Computed values

At the PBEsol level, an isolated Co adatom on a pseudomorphic Re monolayer on Ru(0001) (remark: not checked against measurements; the added element's arrangement is assumed) shows a lowest hopping diffusion barrier of 0.340 eV.
According to PBEsol, a single Co adatom on one layer of pseudomorphic Cu on Ir(111) (remark: not checked against measurements; the added element's arrangement is assumed) has a lowest hopping diffusion barrier of 0.110 eV.
According to RPBE, a single Pt adatom on Pt(111) with a quarter monolayer of Cl (remark: not checked against measurements; the search for paths was incomplete; the adatom is metastable, as it's lower once it enters or rearranges the surface; it may sink or react before it hops; a saddle lies slightly off the traced path; the clean slab's structure differs between functionals; the added element's arrangement is assumed) has a lowest hopping diffusion barrier of 0.674 eV.
At the r2SCAN+rVV10 level, a single Ti adatom on Mo(110) under 1.5% of biaxial compression (remark: not checked against measurements) shows a lowest hopping diffusion barrier of 0.364 eV.
At the r2SCAN+rVV10 level, one Ti atom adsorbed on the Cu(100) slab with an applied equibiaxial tensile strain of 3% (remark: not checked against measurements) shows a lowest hopping diffusion barrier of 0.411 eV and an E_a for exchange with a surface atom of 0.521 eV.
According to r2SCAN+rVV10, a single Bi adatom on bare CoSi2(111), ending in a Si-Co-Si trilayer (remark: this method missed its lab check on barriers) has a lowest hopping diffusion barrier of 0.625 eV.